Computed values

r2SCAN gives SrBe2N2 (No. 164) a shear modulus of 112 GPa and a Young's modulus of 266 GPa. In experiments on NaMgF3 (orthorhombic perovskite), the shear modulus is 46.7 GPa (298 K, isotropic average). r2SCAN predicts that NaMgF3 (Cmcm) has a shear modulus of 39 GPa and a Young's modulus of 98 GPa.